DFT results

According to r2SCAN, Cu(OH)F (P21/c) has a maximum atomic magnetic moment μ_max of 0.71 μB, a magnetisation μ0M of 0.00 T and an energy by which FM order is favored over the best competing order of -3 meV per magnetic atom. At the r2SCAN level, rhombohedral Co-Ni-Pt compound Co3Ni3Pt2 (R-3m) shows a ΔHf of -0.08 eV/atom. According to r2SCAN, rhombohedral Ba11Gd4O17 (barium gadolinium oxide) (R-3m) has a ΔHf of -3.04 eV/atom. At the r2SCAN level, trigonal Ca3Ni2Be2P4 (calcium nickel beryllium phosphide) (P-3m1) shows an incompressibility of 91 GPa. At the r²SCAN+U level, orthorhombic Mg2MnO3 (magnesium manganese oxide) (Cmc21) shows a calculated density of 3.40 g/cm³ and an E_compound − E_competing phases of 82 meV/atom. According to evGW0 from r²SCAN, barite-type barium selenate has a smallest direct gap from eigenvalue self-consistent GW0 of 7.95 eV. According to PBE, rhombohedral PdZrF6 (palladium zirconium fluoride) (R-3) has a maximum atomic magnetic moment μ_max of 1.40 μB, a magnetisation μ0M of 0.00 T and an energy by which FM order is favored over the best competing order of -19 meV per magnetic atom. At the r2SCAN level, layered lithium cobaltate (R-3m) shows an ε_elec from r2SCAN of 6.00. At the HSEsol level, tetragonal Ba3SnS5 (barium tin sulfide) (I4/mcm) shows an average volume per atom of 27.6 Å^3/atom. According to r2SCAN, KNaPtAs2 (P21/c) has a calculated density of 6.23 g/cm³, an E_compound − E_competing phases of 31 meV/atom and a cohesive energy Ec of 3.27 eV/atom. According to r²SCAN+rVV10, La2GaI2 (P-3m1) has a ΔHf of -1.22 eV/atom. At the r2SCAN level, monoclinic Cu3(OH)2F4 (P21/c) (remark: the magnetic order is undecided) shows a net magnetization of 0.09 μB/atom. According to HSE06, rhombohedral K3Ac2Ta3O12 (potassium actinium tantalum oxide) (R-3) has an average volume per atom of 14.2 Å^3/atom. At the r2SCAN level, Pb(OH)3 (P1) shows a ΔHf of -1.06 eV/atom. According to r²SCAN+rVV10, CsTlPdF6 (F-43m) has a calculated electronic band gap of 2.33 eV. At the r2SCAN level, DyAuSi (P63mc) shows an energy liberated on incorporation of O2 of 9.91 eV per molecule and a first-step gravimetric O2 capacity of 1.5 %.